Computed values

Hf3ZrZnGa11 in P4mm was studied in DFT (r2SCAN), where its modulus of rigidity (G) equals 74 GPa and its Young's modulus equals 182 GPa.